Simulation summary

polar orthorhombic (Pca21) Hf0.5Zr0.5O2 with Gd on 6.25% of the cation sites and compensating vacancies on 1.56% of the O sites, (001) film at -3% biaxial strain, one quasi-random Hf15Zr15Gd2O63 cell by r²SCAN (remark: not checked against measurements) → a-axis lattice parameter 5.126 angstrom, b-axis length 4.918 angstrom, lattice parameter c 5.215 angstrom
hexagonal wurtzite ZnO with 8.33% anion-site Se doping, relaxed lattice, Zn48O44Se4 simulation cell by HSE (remark: not checked against measurements) → a-axis lattice parameter 3.310 angstrom, lattice parameter c 5.321 angstrom
polar orthorhombic (Pca21) HfO2 with In on 6.25% of the cation sites and compensating vacancies on 1.56% of the O sites, zero pressure, one Hf30In2O63 SQS by DFT-LDA (remark: not checked against measurements) → a-axis lattice parameter 5.184 angstrom, b-axis length 4.987 angstrom, lattice parameter c 5.017 angstrom
cell of 16 MgO formula units in the NaCl structure with 4 Be substituting for Mg, +2% biaxially strained (001) film modeled by one SQS, P1 space group, pseudocubic axes chosen so that a ≤ b by DFT-LDA (remark: not checked against measurements) → cell length a 4.196 angstrom, cell length b 4.198 angstrom, c 4.088 angstrom, volume per f.u. 17.99 Å3, maximum lattice angle deviation from 90° 1.4 °
perovskite SrTiO3 with 4 Sr replaced by Ba in a supercell of 8 formula units, one quasi-random cell, (001) film clamped to the lattice of LaNiO3, space group P42mc, pseudocubic axes a ≤ b by GGA-PBEsol (remark: not checked against measurements; functionals give different forms of the perovskite cell; for one orientation of the dopants) → cell length a 3.796 angstrom, cell length b 3.796 angstrom, c 4.272 angstrom, volume per f.u. 61.55 Å3, mean interoctahedral B–X–B bond angle 165.8 °
B-substituted GaN in the layered hexagonal phase, kept flat, with B at 16.7% cation-site occupancy, epitaxially strained to the (0001) plane of the wurtzite phase at -1% biaxial strain, single Ga40B8N48 SQS by r²SCAN (remark: not checked against measurements) → a-axis lattice parameter 3.046 angstrom, lattice parameter c 5.605 angstrom
Ga0.75Sc0.25N in the zinc blende structure with compensating vacancy concentrations of 2.08% on the cation sublattice and 2.08% on the nitrogen sublattice, zero pressure, one Ga35Sc12N47 SQS by r2SCAN+rVV10 → a-axis lattice parameter 4.599 angstrom
wurtzite ZnO with 50% Ca on the cation sublattice, zero pressure, one Zn24Ca24O48 SQS by DFT-LDA (remark: not checked against measurements) → a-axis lattice parameter 3.557 angstrom, lattice parameter c 4.880 angstrom